DFT results

amorphous Ge–As–Se–S (11.5 at.% Ge, 47 at.% As, 36.5 at.% Se and 5 at.% S) / a learned potential / ρ 4.204 g/cm3 / atom density 34.21 atoms/nm³ / ⟨r⟩ 2.715